DFT results

When LuInCu$_{2}$Te$_{4}$ [P2/m, monoclinic] is calculated with HSE06, the calculated smallest direct gap is 0.646 eV and the median of the optical transition energies is 3.783 eV.
We ran LDA on InBi [P4/nmm, tetragonal] (-1.2% (100) biaxial strain) and found that its calculated E$_{gap}$ is 0.00 eV.
We ran optB86b-vdW on CoNi [C2/m, monoclinic] and found that its enthalpy of formation is 0.01 eV atom⁻¹.
When Ag$_{2}$ZnSnS$_{4}$ [Ama2, orthorhombic] is calculated with PBEsol, the atomic volume is 22.3 Å³/atom.
When Ba$_{3}$Ta$_{2}$CrO$_{9}$ [P$\bar{3}$m1, trigonal] (+2% strain along the [0001] axis, no transverse cell relaxation) is calculated with HSE06, the calculated E$_{gap}$ is 0.00 eV.
We ran GLLB-SC on POF [P2$_{1}$, monoclinic] (+2.4% uniaxial strain parallel to [001]) and found that its calculated E$_{gap}$ is 6.61 eV.
We ran HSEsol on FeCu$_{7}$ [I4/mmm, tetragonal] and found that its atomic volume is 11.7 Å³/atom.
When C$_{10}$H$_{6}$N$_{4}$O$_{4}$ [Fmmm, orthorhombic] is calculated with HISS, the calculated E$_{gap}$ is 3.43 eV.
We ran LDA on ZrTiSnS$_{6}$ [R$\bar{3}$, rhombohedral] (R$\bar{3}$ atomic arrangement with 0% mixed pairs) (remark: doubtful: it includes the strain energy of another functional's geometry) and found that its energy per atom referenced to the R3 atomic arrangement is -5.154 meV per atom.
When SiO$_{2}$ [P4$_{2}$/mnm, tetragonal] (keeping the GeO$_{2}$ lattice) is calculated with WC, the m$_{h}$* (harmonic average over directions) is 1.319 m_0.
We ran PBEsol+U on LaCu$_{2}$Ga$_{2}$ [P4/nmm, tetragonal] (keeping the SrCu$_{2}$Ga$_{2}$ lattice) and found that its DOS within ~0.2 eV of E$_{F}$ is 0.662 states/eV per atom.
We ran PET-OMAD-S (machine-learned potential) on MgPb$_{2}$Sn$_{2}$S$_{5}$ [R3m, rhombohedral] and found that its lowest Γ-point phonon frequency excluding acoustic modes (imaginary reported as negative) is 36.23 cm⁻¹.